compound, space group, system, functional, result, experimental value
WReSe4, P-6m2, -, rev-vdW-DF2, density ρ 9.296 g cm⁻³; average nearest-neighbor distance ⟨d_NN⟩ 2.540 Å; lattice constant a 3.309 Å; lattice parameter c 12.92 Å; mean bond length between the W site and its 6 nearest neighbours 2.549 Å, -
lanthanum aluminate, Imma, -, r2SCAN, density ρ 6.530 g cm⁻³; average nearest-neighbor distance ⟨d_NN⟩ 2.020 Å; lattice constant a 5.355 Å; unit-cell edge length b 7.565 Å; lattice parameter c 5.370 Å; shortest interatomic distance involving Al 1.901 Å, "LaAlO3 (pseudocubic perovskite, R-3c): density 6.51 g/cm³ (single crystal, 298 K)"
Ru3PtPdSi5, P4mm, -, PBE, density ρ 9.229 g cm⁻³; average nearest-neighbor distance ⟨d_NN⟩ 2.569 Å; lattice constant a 2.966 Å; lattice parameter c 15.24 Å; mean bond length between the Pd site and its 14 nearest neighbours 2.828 Å, -
HfMoSTe3, P3m1, -, rev-vdW-DF2, density ρ 7.472 g cm⁻³; average nearest-neighbor distance ⟨d_NN⟩ 2.698 Å; lattice constant a 3.606 Å; lattice parameter c 13.60 Å; mean bond length between the Hf site and its 3 nearest neighbours 2.526 Å, -
InNiAu2Sn2, Immm, -, PBEsol, density ρ 11.58 g cm⁻³; average nearest-neighbor distance ⟨d_NN⟩ 2.737 Å; lattice constant a 3.305 Å; unit-cell edge length b 4.275 Å; lattice parameter c 16.34 Å; mean bond length between the Ni site and its 8 nearest neighbours 2.677 Å, -
ordered Ga0.5Al0.5N, P-6m2, -, PBEsol, density ρ 4.942 g cm⁻³; average nearest-neighbor distance ⟨d_NN⟩ 1.908 Å; lattice constant a 3.305 Å; lattice parameter c 4.428 Å; mean bond length between the Ga site and its 5 nearest neighbours 2.031 Å, -
PdIrGe, P63/mmc, -, PBEsol, density ρ 14.34 g cm⁻³; average nearest-neighbor distance ⟨d_NN⟩ 2.553 Å; lattice constant a 4.230 Å; lattice parameter c 5.550 Å; mean bond length between the Ir site and its 14 nearest neighbours 2.804 Å, -
ordered Ta0.5Nb0.5Sb, Cc, -, PBEsol, density ρ 10.39 g cm⁻³; average nearest-neighbor distance ⟨d_NN⟩ 2.772 Å; lattice constant a 10.46 Å; unit-cell edge length b 10.46 Å; lattice parameter c 6.582 Å; β angle of the conventional unit cell 113.4 °, -
HfTiVN3, P-3m1, "P-3m1 configuration, 0% heteroatomic pairs", r2SCAN, density ρ 8.880 g cm⁻³; average nearest-neighbor distance ⟨d_NN⟩ 2.136 Å; lattice constant a 3.065 Å; lattice parameter c 14.68 Å, -
EuAlGe, P-6m2, -, PBEsol, density ρ 6.271 g cm⁻³; average nearest-neighbor distance ⟨d_NN⟩ 2.718 Å; lattice constant a 4.247 Å; lattice parameter c 4.264 Å; mean bond length between the Eu site and its 12 nearest neighbours 3.249 Å, -
cesium lead iodide dibromide, P4/mmm, -, r2SCAN, density ρ 4.624 g cm⁻³; average nearest-neighbor distance ⟨d_NN⟩ 3.262 Å; lattice constant a 5.948 Å; lattice parameter c 6.362 Å; mean bond length between the Br site and its 2 nearest neighbours 2.974 Å, -
Hf3Si3N8, Pm, -, PBE, density ρ 6.382 g cm⁻³; average nearest-neighbor distance ⟨d_NN⟩ 1.828 Å; lattice constant a 8.171 Å; unit-cell edge length b 3.169 Å; lattice parameter c 8.228 Å; β angle of the conventional unit cell 116.7 °, -